Calculated properties

Task: estimate the r²SCAN + SOC result for La2 O5 Pt2 (P42/m, no. 84).
Answer: spin splitting of the valence band 0.00 meV, linear spin-splitting coefficient for holes 0.00 eV Å, conduction band spin-splitting energy 0.00 meV and k-linear conduction-band spin-splitting coefficient 0.00 eV Å

Q: What does r²SCAN + SOC give for Au1 Ba1 La1 S1 Se2 (Cmcm, no. 63)?
A: The spin splitting of the valence band is 0.00 meV, the linear spin-splitting coefficient for holes is 0.00 eV Å, the conduction band spin-splitting energy is 0.00 meV and the k-linear conduction-band spin-splitting coefficient is 0.00 eV Å.

Task: estimate the r²SCAN + SOC result for Sr3GaN3 (Pnma).
Answer: spin splitting of the valence band 0.00 meV, linear spin-splitting coefficient for holes 0.00 eV Å, conduction band spin-splitting energy 0.00 meV and k-linear conduction-band spin-splitting coefficient 0.00 eV Å

Q: What does r²SCAN + SOC give for Cs1 I4 In1 (P21/c, no. 14)?
A: The spin splitting of the valence band is 0.00 meV, the linear spin-splitting coefficient for holes is 0.00 eV Å, the conduction band spin-splitting energy is 0.00 meV and the k-linear conduction-band spin-splitting coefficient is 0.00 eV Å.

Q: What does r²SCAN + SOC give for La1 Na2 O4 Y1 (P2/m, no. 10)?
A: The spin splitting of the valence band is 0.00 meV, the linear spin-splitting coefficient for holes is 0.00 eV Å, the conduction band spin-splitting energy is 0.00 meV and the k-linear conduction-band spin-splitting coefficient is 0.00 eV Å.

Task: estimate the r²SCAN + SOC result for Cu1 S2 Y1 (R-3m, no. 166).
Answer: spin splitting of the valence band 0.00 meV, linear spin-splitting coefficient for holes 0.00 eV Å, conduction band spin-splitting energy 0.00 meV and k-linear conduction-band spin-splitting coefficient 0.00 eV Å

Q: What does r²SCAN + SOC give for Ge1 K2 O12 Te3 (R-3m, no. 166)?
A: The spin splitting of the valence band is 0.00 meV, the linear spin-splitting coefficient for holes is 0.00 eV Å, the conduction band spin-splitting energy is 0.00 meV and the k-linear conduction-band spin-splitting coefficient is 0.00 eV Å.

Q: What does r²SCAN + SOC give for Al2 Ba1 P2 (P21/c, no. 14)?
A: The spin splitting of the valence band is 0.00 meV, the linear spin-splitting coefficient for holes is 0.00 eV Å, the conduction band spin-splitting energy is 0.00 meV and the k-linear conduction-band spin-splitting coefficient is 0.00 eV Å.

Task: estimate the r²SCAN + SOC result for As3 Ga3 In2 S3 (Pmm2, no. 25).
Answer: spin splitting of the valence band 0.00 meV, linear spin-splitting coefficient for holes 0.14 eV Å and conduction band spin-splitting energy 0.00 meV

Task: estimate the r²SCAN + SOC result for sodium dihydrogen phosphide (C2/c, no. 15).
Answer: spin splitting of the valence band 0.00 meV, linear spin-splitting coefficient for holes 0.00 eV Å, conduction band spin-splitting energy 0.00 meV and k-linear conduction-band spin-splitting coefficient 0.00 eV Å

Task: estimate the r²SCAN + SOC result for Na4O(CO3) (P1).
Answer: spin splitting of the valence band 0.00 meV and conduction band spin-splitting energy 0.00 meV

Q: What does r²SCAN + SOC give for NaAu(IO3)4 (P1)?
A: The spin splitting of the valence band is 71 meV and the conduction band spin-splitting energy is 44 meV.

Q: What does r²SCAN + SOC give for Cl6 Li1 Rb2 Sb1 (Fm-3m, no. 225)?
A: The spin splitting of the valence band is 0.00 meV, the linear spin-splitting coefficient for holes is 0.00 eV Å, the conduction band spin-splitting energy is 0.00 meV and the k-linear conduction-band spin-splitting coefficient is 0.00 eV Å.

Q: What does r²SCAN + SOC give for Rb2LuSi4O10F (P21/m)?
A: The spin splitting of the valence band is 0.00 meV, the linear spin-splitting coefficient for holes is 0.00 eV Å, the conduction band spin-splitting energy is 0.00 meV and the k-linear conduction-band spin-splitting coefficient is 0.00 eV Å.

Q: What does r²SCAN + SOC give for B1 F2 H2 N1 (Cmc21, no. 36)?
A: The spin splitting of the valence band is 0.00 meV and the conduction band spin-splitting energy is 0.00 meV.

Task: estimate the r²SCAN + SOC result for bismuth trifluoride (P-3c1, no. 165).
Answer: spin splitting of the valence band 0.00 meV, linear spin-splitting coefficient for holes 0.00 eV Å, conduction band spin-splitting energy 0.00 meV and k-linear conduction-band spin-splitting coefficient 0.00 eV Å

Q: What does r²SCAN + SOC give for C17H13N3O2S (P-1, no. 2)?
A: The spin splitting of the valence band is 0.00 meV, the linear spin-splitting coefficient for holes is 0.00 eV Å, the conduction band spin-splitting energy is 0.00 meV and the k-linear conduction-band spin-splitting coefficient is 0.00 eV Å.

Q: What does r²SCAN + SOC give for C9H27Si3Sn (R32, no. 155)?
A: The spin splitting of the valence band is 0.00 meV and the conduction band spin-splitting energy is 0.00 meV.

Task: estimate the r²SCAN + SOC result for sodium trihydrogen selenite (P21/c, no. 14).
Answer: spin splitting of the valence band 0.00 meV, linear spin-splitting coefficient for holes 0.00 eV Å, conduction band spin-splitting energy 0.00 meV and k-linear conduction-band spin-splitting coefficient 0.00 eV Å

Q: What does r²SCAN + SOC give for n = 2 Ruddlesden–Popper Sr3Ti2O7?
A: The spin splitting of the valence band is 0.00 meV, the linear spin-splitting coefficient for holes is 0.00 eV Å, the conduction band spin-splitting energy is 0.00 meV and the k-linear conduction-band spin-splitting coefficient is 0.00 eV Å.

Task: estimate the r²SCAN + SOC result for As1 Bi1 Mg2 Rb2 (P4mm, no. 99).
Answer: spin splitting of the valence band 0.00 meV, conduction band spin-splitting energy 7 meV and k-linear conduction-band spin-splitting coefficient 0.50 eV Å

Q: What does r²SCAN + SOC give for copper tungsten sulfide (P-42m, no. 111)?
A: The spin splitting of the valence band is 0.00 meV, the conduction band spin-splitting energy is 28 meV and the k-linear conduction-band spin-splitting coefficient is 0.34 eV Å.

Q: What does r²SCAN + SOC give for rhombohedral bismuth telluride (R-3m, no. 166)?
A: The spin splitting of the valence band is 0.00 meV, the linear spin-splitting coefficient for holes is 0.00 eV Å, the conduction band spin-splitting energy is 0.00 meV and the k-linear conduction-band spin-splitting coefficient is 0.00 eV Å.

Task: estimate the r²SCAN + SOC result for Cl1 La1 Pt1 (R-3m, no. 166).
Answer: spin splitting of the valence band 0.00 meV, linear spin-splitting coefficient for holes 0.00 eV Å, conduction band spin-splitting energy 0.00 meV and k-linear conduction-band spin-splitting coefficient 0.00 eV Å